DFT results

Formula	Space group	Case	Functional	Remark	Binding energy of interstitial Br to the vacancy (positive if they attract, without zero-point energy) [eV]	Binding energy of interstitial Br to the vacancy (positive if they attract, with zero-point energy from r2SCAN) [eV]
TiAl3	I4/mmm	Br trapped at a vacancy of Al, the lowest of the inequivalent Al sites, Br next to 4 Ti and 8 Al	RPBE on rescaled r2SCAN geometries	not checked against measurements	4.81	4.80